DFT results

1. BAs (F-43m) with Mg replacing 1.56% of the B atoms (5.7×10²⁰ cm⁻³), neutral dopants arranged periodically, fixed undoped r2SCAN cell, without spin-orbit interaction: HSE06 on r2SCAN geometries (remark: not checked against measurements) penetration of the Fermi level into the valence band 0.200 eV, energy difference between the conduction band edge and the Fermi level (E$_c$ − E$_F$) 1.838 eV
2. CdTe (F-43m) with Na on 6.25% of the Cd sites (9.0×10²⁰ cm⁻³), periodic array of neutral dopants, at the undoped r2SCAN+rVV10 lattice, no spin-orbit coupling: r2SCAN (remark: not checked against measurements) penetration of the Fermi level into the valence band 0.175 eV, energy difference between the conduction band edge and the Fermi level (E$_c$ − E$_F$) 1.514 eV
3. cubic BN (F-43m) with Be/(Be+B) = 6.25% (5.3×10²¹ cm⁻³), neutral dopants arranged periodically, fixed undoped r2SCAN cell, without spin-orbit interaction: HSE06 on r2SCAN geometries (remark: not checked against measurements) Fermi level position below the VBM in a rigid-band model of the undoped host with the same number of holes 0.521 eV, density of states at the Fermi energy for a rigid-band model of the pristine host with equal hole density 1.6e+22 per eV per cm³
4. heavily beryllium-doped SiGe (F-43m, 1.5×10²¹ dopant atoms/cm³ on 6.25% of the germanium sites), non-SOC calculation, ordered alloy host at its undoped r2SCAN lattice constants, periodic neutral impurity array: LAK on r2SCAN geometries (remark: not checked against measurements) Fermi level position below the VBM in a rigid-band model of the undoped host with the same number of holes 0.660 eV, density of states at the Fermi energy for a rigid-band model of the pristine host with equal hole density 7.8e+21 per eV per cm³
5. GaP (F-43m) with Ge replacing 1.56% of the P atoms (3.9×10²⁰ cm⁻³), neutral dopants arranged periodically, fixed undoped r2SCAN cell, without spin-orbit interaction: TASK on r2SCAN geometries (remark: not checked against measurements) Fermi level position below the VBM in a rigid-band model of the undoped host with the same number of holes 0.145 eV, density of states at the Fermi energy for a rigid-band model of the pristine host with equal hole density 4e+21 per eV per cm³
6. GaP (F-43m) with C replacing 3.12% of the P atoms (7.7×10²⁰ cm⁻³), neutral dopants arranged periodically, fixed undoped r2SCAN cell, without spin-orbit interaction: TASK on r2SCAN geometries (remark: not checked against measurements) Fermi level position below the VBM in a rigid-band model of the undoped host with the same number of holes 0.229 eV, density of states at the Fermi energy for a rigid-band model of the pristine host with equal hole density 5.2e+21 per eV per cm³
7. ZnTe (F-43m) with Na replacing 1.56% of the Zn atoms (2.8×10²⁰ cm⁻³), without spin-orbit coupling, r2SCAN+rVV10 cell size and shape kept as before doping, periodically spaced neutral dopants: LAK on r2SCAN geometries (remark: not checked against measurements) Fermi level position below the VBM in a rigid-band model of the undoped host with the same number of holes 0.102 eV, density of states at the Fermi energy for a rigid-band model of the pristine host with equal hole density 4.2e+21 per eV per cm³
8. CdTe (F-43m) with Li replacing 1.56% of the Cd atoms (2.3×10²⁰ cm⁻³), without spin-orbit coupling, r2SCAN+rVV10 cell size and shape kept as before doping, periodically spaced neutral dopants: TASK on r2SCAN geometries (remark: not checked against measurements) penetration of the Fermi level into the valence band 0.079 eV, energy difference between the conduction band edge and the Fermi level (E$_c$ − E$_F$) 2.086 eV
9. heavily zinc-doped AlP (F-43m, 1.5×10²¹ dopant atoms/cm³ on 6.25% of the aluminum sites), neutral dopants arranged periodically, fixed undoped r2SCAN cell, without spin-orbit interaction: TASK on r2SCAN geometries (remark: not checked against measurements) Fermi level position below the VBM in a rigid-band model of the undoped host with the same number of holes 0.213 eV, density of states at the Fermi energy for a rigid-band model of the pristine host with equal hole density 1.1e+22 per eV per cm³
10. heavily carbon-doped AlP (F-43m, 1.5×10²¹ dopant atoms/cm³ on 6.25% of the phosphorus sites), neutral dopants arranged periodically, fixed undoped r2SCAN cell, without spin-orbit interaction: HSE06 on r2SCAN geometries (remark: not checked against measurements) ε$_v$ − ε$_F$ for the undoped host with a jellium background at matched hole concentration 0.219 eV
11. BAs (F-43m) with Be on 1.56% of the B sites (5.7×10²⁰ cm⁻³), periodic array of neutral dopants, at the undoped r2SCAN lattice, no spin-orbit coupling: r2SCAN (remark: not checked against measurements) penetration of the Fermi level into the valence band 0.246 eV, energy difference between the conduction band edge and the Fermi level (E$_c$ − E$_F$) 1.567 eV
12. CdTe (F-43m) with Sb replacing 6.25% of the Te atoms (9.0×10²⁰ cm⁻³), without spin-orbit coupling, r2SCAN+rVV10 cell size and shape kept as before doping, periodically spaced neutral dopants: r2SCAN (remark: not checked against measurements) penetration of the Fermi level into the valence band 0.152 eV, energy difference between the conduction band edge and the Fermi level (E$_c$ − E$_F$) 1.250 eV
13. cubic BN (F-43m) with Mg on 6.25% of the B sites (5.3×10²¹ cm⁻³), periodic array of neutral dopants, at the undoped r2SCAN lattice, no spin-orbit coupling: HSE06 on r2SCAN geometries (remark: not checked against measurements; the band is ill-defined at some k-points; the Fermi level is uncertain) penetration of the Fermi level into the valence band 0.366 eV, energy difference between the conduction band edge and the Fermi level (E$_c$ − E$_F$) 5.741 eV
14. InSb (F-43m) with Be on 1.56% of the In sites (2.3×10²⁰ cm⁻³), periodic array of neutral dopants, at the undoped r2SCAN+rVV10 lattice, no spin-orbit coupling: LAK on r2SCAN geometries (remark: not checked against measurements) ε$_v$ − ε$_F$ for the undoped host with a jellium background at matched hole concentration 0.126 eV
15. heavily zinc-doped SiGe (F-43m, 1.5×10²¹ dopant atoms/cm³ on 6.25% of the germanium sites), non-SOC calculation, ordered alloy host at its undoped r2SCAN lattice constants, periodic neutral impurity array: LAK on r2SCAN geometries (remark: not checked against measurements) Fermi level position below the VBM in a rigid-band model of the undoped host with the same number of holes 0.660 eV, density of states at the Fermi energy for a rigid-band model of the pristine host with equal hole density 7.8e+21 per eV per cm³
16. Si3Ge (P-4m2) with Tl on 2.08% of the Si sites (7.5×10²⁰ cm⁻³), ordered alloy, periodic array of neutral dopants, site beside 2 Si and 2 Ge, at the undoped r2SCAN lattice, site symmetry mm2, no spin-orbit coupling: LAK on r2SCAN geometries (remark: not checked against measurements; another form is close in energy, and other methods may prefer it) Fermi level position below the VBM in a rigid-band model of the undoped host with the same number of holes 0.279 eV, density of states at the Fermi energy for a rigid-band model of the pristine host with equal hole density 4.5e+21 per eV per cm³
17. InAs (F-43m) with Mn on 3.12% of the In sites (5.6×10²⁰ cm⁻³), periodic array of neutral dopants, at the undoped r2SCAN+rVV10 lattice, no spin-orbit coupling: TASK on r2SCAN geometries (remark: not checked against measurements) ε$_v$ − ε$_F$ for the undoped host with a jellium background at matched hole concentration 0.187 eV
18. InSb (F-43m) with Si replacing 1.56% of the Sb atoms (2.3×10²⁰ cm⁻³), without spin-orbit coupling, r2SCAN+rVV10 cell size and shape kept as before doping, periodically spaced neutral dopants: r2SCAN (remark: not checked against measurements) penetration of the Fermi level into the valence band 0.126 eV, energy difference between the conduction band edge and the Fermi level (E$_c$ − E$_F$) 0.230 eV
19. AlSb (F-43m) with Si replacing 3.12% of the Sb atoms (5.4×10²⁰ cm⁻³), without spin-orbit coupling, r2SCAN+rVV10 cell size and shape kept as before doping, periodically spaced neutral dopants: r2SCAN (remark: not checked against measurements) Fermi level position below the VBM in a rigid-band model of the undoped host with the same number of holes 0.174 eV, density of states at the Fermi energy for a rigid-band model of the pristine host with equal hole density 4.7e+21 per eV per cm³
20. P-4m2 GaAlAs$_2$ doped with 1.4×10²¹ cm⁻³ Si (6.25% of the As sites), non-SOC calculation, ordered alloy host at its undoped r2SCAN lattice constants, periodic neutral impurity array: r2SCAN (remark: not checked against measurements) Fermi level position below the VBM in a rigid-band model of the undoped host with the same number of holes 0.287 eV, density of states at the Fermi energy for a rigid-band model of the pristine host with equal hole density 7.6e+21 per eV per cm³
21. AlSb (F-43m) with C replacing 3.12% of the Sb atoms (5.4×10²⁰ cm⁻³), without spin-orbit coupling, r2SCAN+rVV10 cell size and shape kept as before doping, periodically spaced neutral dopants: TASK on r2SCAN geometries (remark: not checked against measurements) ε$_v$ − ε$_F$ for the undoped host with a jellium background at matched hole concentration 0.181 eV
22. heavily cadmium-doped AlP (F-43m, 1.5×10²¹ dopant atoms/cm³ on 6.25% of the aluminum sites), neutral dopants arranged periodically, fixed undoped r2SCAN cell, without spin-orbit interaction: TASK on r2SCAN geometries (remark: not checked against measurements) Fermi level position below the VBM in a rigid-band model of the undoped host with the same number of holes 0.213 eV, density of states at the Fermi energy for a rigid-band model of the pristine host with equal hole density 1.1e+22 per eV per cm³
23. heavily silicon-doped AlAs (F-43m, 1.4×10²¹ dopant atoms/cm³ on 6.25% of the arsenic sites), neutral dopants arranged periodically, fixed undoped r2SCAN cell, without spin-orbit interaction: TASK on r2SCAN geometries (remark: not checked against measurements) penetration of the Fermi level into the valence band 0.176 eV, energy difference between the conduction band edge and the Fermi level (E$_c$ − E$_F$) 2.406 eV
24. heavily magnesium-doped GaP (F-43m, 1.5×10²¹ dopant atoms/cm³ on 6.25% of the gallium sites), neutral dopants arranged periodically, fixed undoped r2SCAN cell, without spin-orbit interaction: HSE06 on r2SCAN geometries (remark: not checked against measurements) Fermi level position below the VBM in a rigid-band model of the undoped host with the same number of holes 0.341 eV, density of states at the Fermi energy for a rigid-band model of the pristine host with equal hole density 7.1e+21 per eV per cm³
25. γ-InSe (R3m) with As on 6.25% of the Se sites (1.1×10²¹ cm⁻³), bulk layered crystal, periodic array of neutral dopants, site beside 3 In (in its layer's lower half, along z), at the undoped r2SCAN+rVV10 lattice, site symmetry 3m, no spin-orbit coupling: r2SCAN on r2SCAN+rVV10 geometries (remark: not checked against measurements; another form is close in energy, and other methods may prefer it) ε$_v$ − ε$_F$ for the undoped host with a jellium background at matched hole concentration 0.462 eV
26. heavily magnesium-doped AlAs (F-43m, 1.4×10²¹ dopant atoms/cm³ on 6.25% of the aluminum sites), neutral dopants arranged periodically, fixed undoped r2SCAN cell, without spin-orbit interaction: r2SCAN (remark: not checked against measurements) ε$_v$ − ε$_F$ for the undoped host with a jellium background at matched hole concentration 0.227 eV
27. ZnTe (F-43m) with Cu replacing 3.12% of the Zn atoms (5.6×10²⁰ cm⁻³), without spin-orbit coupling, r2SCAN+rVV10 cell size and shape kept as before doping, periodically spaced neutral dopants: TASK on r2SCAN geometries (remark: not checked against measurements) Fermi level position below the VBM in a rigid-band model of the undoped host with the same number of holes 0.164 eV, density of states at the Fermi energy for a rigid-band model of the pristine host with equal hole density 5.1e+21 per eV per cm³
28. BP (F-43m) with Ge replacing 1.56% of the P atoms (6.7×10²⁰ cm⁻³), neutral dopants arranged periodically, fixed undoped r2SCAN cell, without spin-orbit interaction: HSE06 on r2SCAN geometries (remark: not checked against measurements) Fermi level position below the VBM in a rigid-band model of the undoped host with the same number of holes 0.228 eV, density of states at the Fermi energy for a rigid-band model of the pristine host with equal hole density 4.5e+21 per eV per cm³
29. BAs (F-43m) with C on 6.25% of the As sites (2.3×10²¹ cm⁻³), periodic array of neutral dopants, at the undoped r2SCAN lattice, no spin-orbit coupling: TASK on r2SCAN geometries (remark: not checked against measurements) penetration of the Fermi level into the valence band 0.637 eV, energy difference between the conduction band edge and the Fermi level (E$_c$ − E$_F$) 2.229 eV
30. 2H-MoTe2 (P63/mmc) with Sb on 1% of the Te sites (2.6×10²⁰ cm⁻³), bulk layered crystal, periodic array of neutral dopants, at the undoped r2SCAN+rVV10 lattice, no spin-orbit coupling: TASK on r2SCAN+rVV10 geometries (remark: not checked against measurements; the sampled k-points may miss some valleys) penetration of the Fermi level into the valence band 0.068 eV, energy difference between the conduction band edge and the Fermi level (E$_c$ − E$_F$) 1.127 eV
31. InSb (F-43m) with Mg replacing 1.56% of the In atoms (2.3×10²⁰ cm⁻³), without spin-orbit coupling, r2SCAN+rVV10 cell size and shape kept as before doping, periodically spaced neutral dopants: TASK on r2SCAN geometries (remark: not checked against measurements) Fermi level position below the VBM in a rigid-band model of the undoped host with the same number of holes 0.134 eV, density of states at the Fermi energy for a rigid-band model of the pristine host with equal hole density 2.6e+21 per eV per cm³
32. 2H-WSe$_2$ (space group P63/mmc) with V replacing 4.17% of the W atoms (6.7×10²⁰ cm⁻³), layered bulk, periodic dopants (q = 0), undoped r2SCAN+rVV10 cell, w/o SOC: LAK on r2SCAN+rVV10 geometries (remark: not checked against measurements) Fermi level position below the VBM in a rigid-band model of the undoped host with the same number of holes 0.300 eV, density of states at the Fermi energy for a rigid-band model of the pristine host with equal hole density 5.2e+21 per eV per cm³